First-principles data

P at the Ir(111)/TiN(001) coincidence interface, one solute atom per 1.02 nm², matched at 16:11 surface cells, rotated by 4.3°, TiN strained by 3.6% and 0.3% | RPBE (remark: not checked against measurements; an idealized interface, with no sites tried inside the TiN) | solute segregation energy to the lowest-energy site from a substitutional site in bulk Ir (negative if bound): -1.28 eV